{"formula": "non-crystalline InGaZnO₄ formed by cooling at 3 kelvin per picosecond", "case": "O atom (bonded to 1 Ga and 2 Zn; 2.87 Å from the defect) at an O vacancy holding one H (charge +1; as H on metal; the missing O was bonded to 1 Ga and 3 Zn; nearest metals Ga at 1.8 Å, Zn at 1.9 Å, Zn at 2.9 Å, Zn at 3.1 Å and Ga at 3.3 Å)", "xc": "HSE06 on r2SCAN geometries", "remark": "such values missed their lab check; a learned potential made the glass; includes a lasting rearrangement of the glass", "C_Q(¹⁷O) [MHz]": 5.48}